| formula | case | theory | remark | reaction energy with each species adsorbed separately [eV] |
|---|---|---|---|---|
| reaction Rh(acac)(cod)* + H* → Rh(cod)* + Hacac* on Rh(211) | Hacac: acetylacetone (enol), acac: acetylacetonate, cod: 1,5-cyclooctadiene | rev-vdW-DF2 | this method puts whole depositions too far uphill | -0.51 |